Simulation summary

According to MACE-MPA-0 (machine-learned potential), CuCd<sub>3</sub>Zn<sub>4</sub>O<sub>8</sub> (Cm, #8) has a frequency of the lowest Γ-point optical mode (negative values denote imaginary frequencies) of 55.05 cm^-1. According to PBEsol, LuNbO4 (P-4m2) (on the lattice of ScNbO4) has a frequency of the lowest Γ-point optical mode (negative values denote imaginary frequencies) of -149.9 cm^-1 and a mean high-frequency relative permittivity of 6.617. According to MACE-MPA-0 (machine-learned potential), W2TeO9 (P-3m1) has a frequency of the lowest Γ-point optical mode (negative values denote imaginary frequencies) of 72.56 cm^-1. At the PET-MAD-S 1.6 (machine-learned potential) level, CsAsI4 (Cmmm) shows a frequency of the lowest Γ-point optical mode (negative values denote imaginary frequencies) of -71.85 cm^-1. At the PBE level, Ba<sub>2</sub>SrO<sub>3</sub> (P-3m1, #164) shows a frequency of the lowest Γ-point optical mode (negative values denote imaginary frequencies) of 56.03 cm^-1 and a mean high-frequency relative permittivity of 4.150. At the LDA level, ordered In<sub>0.5</sub>Ga<sub>0.5</sub>As<sub>0.5</sub>Sb<sub>0.5</sub> (P3m1, #156) shows a frequency of the lowest Γ-point optical mode (negative values denote imaginary frequencies) of 34.38 cm^-1. At the LDA level, PbSiGe<sub>2</sub> (P3m1, #156) shows a frequency of the lowest Γ-point optical mode (negative values denote imaginary frequencies) of 41.95 cm^-1. According to r2SCAN+D3(BJ), monoclinic InSe (C2/m) has a frequency of the lowest Γ-point optical mode (negative values denote imaginary frequencies) of 62.25 cm^-1. According to PBEsol, ordered Ba<sub>0.75</sub>Sr<sub>0.25</sub>Te (Pm-3m, #221) (ε_[110] = -2%, uniaxial) has a frequency of the lowest Γ-point optical mode (negative values denote imaginary frequencies) of 39.09 cm^-1, a mean high-frequency relative permittivity of 6.301 and a n<sub>avg</sub> (long-wavelength limit, mean over directions) of 2.510. At the MACE-MPA-0+D3(BJ) (machine-learned potential) level, 1T-HfSe2 (P-3m1) (-3% biaxial strain in the (0001) plane) shows a frequency of the lowest Γ-point optical mode (negative values denote imaginary frequencies) of 133.3 cm^-1. At the RPBE level, ordered Cd<sub>0.5</sub>Hg<sub>0.5</sub>S<sub>0.5</sub>Se<sub>0.5</sub> (P3m1, #156) shows a frequency of the lowest Γ-point optical mode (negative values denote imaginary frequencies) of 28.31 cm^-1. At the PBEsol level, Ga<sub>2</sub>AlPAs<sub>2</sub> (Imm2, #44) shows a frequency of the lowest Γ-point optical mode (negative values denote imaginary frequencies) of 70.44 cm^-1. At the MACE-MPA-0 (machine-learned potential) level, Sr2HfPbO6 (P4/mmm) shows a frequency of the lowest Γ-point optical mode (negative values denote imaginary frequencies) of -171.0 cm^-1. At the SevenNet-0 (machine-learned potential) level, ordered In<sub>0.2</sub>Ga<sub>0.6</sub>Al<sub>0.2</sub>As (Imm2, #44) shows a frequency of the lowest Γ-point optical mode (negative values denote imaginary frequencies) of 46.35 cm^-1. According to PET-MAD-S 1.6 (machine-learned potential), YLuAl4C4 (P4/m, tetragonal) has a frequency of the lowest Γ-point optical mode (negative values denote imaginary frequencies) of -98.25 cm^-1. According to PET-OMAD-S+D3(BJ) (machine-learned potential), ScIn<sub>3</sub>Ga<sub>2</sub>As<sub>6</sub> (Cm, #8) has a frequency of the lowest Γ-point optical mode (negative values denote imaginary frequencies) of 21.25 cm^-1. According to PBEsol, LuIn<sub>3</sub> (Pm-3m, #221) has a frequency of the lowest Γ-point optical mode (negative values denote imaginary frequencies) of 90.10 cm^-1. According to Stillinger-Weber (force field), Hg<sub>2</sub>Zn<sub>4</sub>Se<sub>3</sub>Te<sub>3</sub> (P3m1, #156) (+2.25% shear, axes [11-20] and [0001]) has a frequency of the lowest Γ-point optical mode (negative values denote imaginary frequencies) of 25.10 cm^-1. At the PET-OMat-S (machine-learned potential) level, MnFe (P4/mmm, #123) (-3% isotropic strain within the (100) plane) shows a frequency of the lowest Γ-point optical mode (negative values denote imaginary frequencies) of 198.4 cm^-1. At the SevenNet-0 (machine-learned potential) level, tetragonal BaTiO3 (P4mm) shows a frequency of the lowest Γ-point optical mode (negative values denote imaginary frequencies) of -96.66 cm^-1. At the MACE-MPA-0 (machine-learned potential) level, PtNiGeSi (Pm, #6) shows a frequency of the lowest Γ-point optical mode (negative values denote imaginary frequencies) of 68.38 cm^-1. At the r2SCAN level, Zn<sub>5</sub>C<sub>2</sub>Te (P-62m, #189) (-3% isotropic strain within the (0001) plane) shows a frequency of the lowest Γ-point optical mode (negative values denote imaginary frequencies) of 58.83 cm^-1. At the MACE-MPA-0+D3(BJ) (machine-learned potential) level, PbSrTi2O6 (Fm-3m) shows a frequency of the lowest Γ-point optical mode (negative values denote imaginary frequencies) of -122.3 cm^-1. At the GFN1-xTB (tight binding) level, ordered Al<sub>0.5</sub>Ga<sub>0.5</sub>P (P-4m2, #115) (ε_[110] = -0.75%, uniaxial) shows a frequency of the lowest Γ-point optical mode (negative values denote imaginary frequencies) of 105.5 cm^-1.